Computed values

GGA-PBE predicts that Sc4InAlN6 [C2/m] has a distance from scandium to the closest atom in its first coordination shell of 2.182 angstrom and a maximum first-shell Sc–neighbour separation r_max of 2.323 angstrom.